At the r²SCAN-D4//PBE0-D3(BJ) level, the gas-phase reaction BH2OH → BHO + H2 (remark: not checked against measurements) shows a heat of reaction, ΔH, at 298 K of 47.8 kJ mol⁻¹. At the rev-vdW-DF2 level, cyclo[CH(O)CHCH2CHCHCH] adsorbed on Rh(211) (remark: this method missed its lab check) shows an energy of formation from H2O(g), CH4(g) and H2(g) of 5.12 eV. According to RPBE on rescaled r²SCAN geometries, interstitial hydrogen paired with off-centre substitutional sulfur on the aluminum site in aluminum (No. 225) (supercell of 108 sites, d(H–S) = 2.52 Å, no host neighbors in common, CN(H–Al) = 3, CN(S–Al) = 3) (remark: not checked against measurements; takes r2SCAN's k-mesh correction, which is too large for this functional; may include binding to the vacancy beside S) has a pair binding energy (positive when binding is favorable) of 0.319 eV. At the r²SCAN+rVV10 level, a freestanding (001)-oriented Hf0.5Zr0.5O2 thin film 12 cation layers thick, cut from the ferroelectric orthorhombic Pca2_1 phase (c as the polar axis, Hf layers alternating with Zr layers, 26 Å² surface cell with 2 H2O added to each side and 1 H⁺ removed from the positive side and placed on the negative side) (remark: not checked against measurements; sensitive to the arrangement of H) shows a vacuum level offset ΔE_vac (positive polar face minus negative polar face) of 0.98 eV. At the ωB97X-D3(BJ) level, gaseous PCl3 (name: phosphorus trichloride) shows a ZPE correction of 0.139 eV. According to PBEsol + non-self-consistent spin-orbit coupling on rescaled r²SCAN geometries, an isolated [100] nanowire with a diameter of 0.49 nm, made of niobium phosphide (No. 109) (4 atoms per unit cell, composition Nb2P2) has a smearing-broadened DOS(EF) for an in-gap Fermi level of 0.356 states/(eV atom). At the rev-vdW-DF2 level, the reaction CH3NH2* → CH3NH* + H* on Sc/Si-terminated ScSi(010) (axes c < a < b) (remark: this method missed its lab check; the program warned about an electronic state) shows a barrier height from the adsorbed reactant to the transition state of 0.99 eV. At the PBEsol (partly with r²SCAN force constants) + T-matrix and Boltzmann transport level, La on B's site in zinc-blende BP (F-43m) (neutral, La relaxed off the site) (remark: the same calculation in r2SCAN missed its lab check; from a small supercell, whose images affect the defect strongly; the force constants are rough) shows a lattice contribution to the thermal conductivity at 300 K with 1 × 10¹⁷ defects per cm³ of 481 W/m·K, a κL at 300 K with 1 × 10¹⁸ defects/cm³ of 433 W/m·K, a lattice thermal conductivity κl (300 K, 1e19 defects/cm³) of 276 W/m·K and a κ_latt(300 K) at a defect concentration of 1×10²⁰ cm⁻³ of 87.0 W/m·K. At the harmonic transition-state theory on optB88-vdW//rev-vdW-DF2 level, the surface reaction RuCl4(ads) + Si(ads) → RuCl3(ads) + SiCl(ads) on Ru(0001) (remark: the same calculation in rev-vdW-DF2 missed its lab check on barriers; close to its periodic image, so may depend on the cell's size) shows a log10 of the forward rate coefficient in s⁻¹ per surface site at 200 °C, for unit coverages of the reactants of 3.9, a log10 of the forward rate coefficient in s⁻¹ per surface site at 300 °C, for unit coverages of the reactants of 5.6, a log10 of the forward rate coefficient in s⁻¹ per surface site at 400 °C, for unit coverages of the reactants of 6.8 and a log10 kb (s⁻¹ per site, unit coverages) at 300 °C of 6.2. According to r²SCAN + T-matrix and Boltzmann transport, the P vacancy in 3C-gallium phosphide (q = +3, no scattering by free electrons or holes) (remark: this method missed its lab check on dopants that give free carriers; the defect's scattering is probably a little low; a lower structure may have been missed; this charge state may not be the stable one) has a lattice contribution to the thermal conductivity at 300 K with 1 × 10¹⁷ defects per cm³ of 103 W/m·K, a κL at 300 K with 1 × 10¹⁸ defects/cm³ of 94.4 W/m·K, a lattice thermal conductivity κl (300 K, 1e19 defects/cm³) of 61.9 W/m·K, a κ_latt(300 K) at a defect concentration of 1×10²⁰ cm⁻³ of 27.5 W/m·K and a 300 K lattice thermal conductivity at a defect density of 1E21 cm-3 of 9.74 W/m·K. At the r²SCAN+rVV10 level, the reaction H* + H* → H2(g) (recombinative desorption) at neighbouring atoms of two dimers in one row (Ge-H and Ge-H) on H-passivated Ge(001) (2×1) in which the first atom's dimer partner is one B atom (B site unoccupied by H, 2.56 nm² periodic cell) (remark: not checked against measurements) shows a net reaction energy to the desorbed, separated products of 1.51 eV, a surface reaction energy excluding product desorption of 1.44 eV and a desorption energy of the gaseous product of 0.06 eV. At the r²SCAN level, cleavage along the (0001) plane of silicon nitride (No. 176) (beta-Si3N4 lattice, parted where the atomic layers are 1.45 Å apart, each half ending in a layer of Si and N) (remark: on a k-mesh that may miss the band edges) shows a calculated band gap of the widely separated, unrelaxed cleaved halves of 0.78 eV. At the LDA level, polar orthorhombic (Pca21) Hf0.5Zr0.5O2 with Ga on 12.5% of the cation sites and compensating vacancies on 3.12% of the O sites ((111) film at 0% biaxial strain, one quasi-random Hf14Zr14Ga4O62 cell, single domain, axis 1 the long one and 3 along the polarization as counted from fluorite) (remark: not checked against measurements) shows an elastic stiffness C44 of 71 GPa, an elastic stiffness C55 of 59 GPa and an elastic stiffness C66 of 87 GPa. According to HSE06 on r²SCAN+rVV10 geometries, O-deficient, B-doped monoclinic Hf0.5Zr0.5O2 (P21/c), 6.25% of cation sites holding B and 1.56% of O sites empty for charge neutrality (fully relaxed, single Hf15Zr15B2O63 SQS) (remark: not checked against measurements) has an energy above the polar orthorhombic phase (Pca2_1) of -69.4 meV per formula unit. At the PBEsol level, wurtzite GaN with Hf on 6.25% of the cation sites and compensating vacancies on 2.08% of the cation sites (stress-free, one quasi-random Ga44Hf3N48 cell) (remark: not checked against measurements) shows an a-axis length of 3.210 Å and a unit-cell dimension along the c axis of 5.199 Å. At the B2GP-PLYP-D3(BJ)//ωB97X-D3(BJ) level, gaseous Ti(NEt2)2⁻ (doublet, anion of: bis(diethylamido)titanium) (remark: spin-contaminated) shows an electronic energy of the quartet relative to the doublet of 0.17 eV.